Simulation summary

DFT-HSE06 run on corundum (alumina), interstitial F (F_i), most stable configuration on the diffusion path (remark: a rival form or path lies close; not checked against measurements) finished: minimum principal component of the elastic dipole tensor, charge state +1, Fermi level at the valence band maximum (positive for expansion) = 13.7 eV, middle of the three eigenvalues of the elastic dipole P, charge state q = +1, Fermi level pinned at the VBM, P > 0 for expansion = 21.4 eV, largest principal elastic dipole component, q = +1, Fermi level referenced to and set at the VBM (positive sign for lattice dilation) = 23.3 eV
rev-vdW-DF2 on r2SCAN+rVV10 geometries run on one Ti adatom on free-standing monolayer h-BN with a tetravacancy (one N and its three neighbours removed) whose 6 rim atoms each hold one H (remark: not checked against measurements) finished: penetration barrier through the sheet from the landing site = 0.95 eV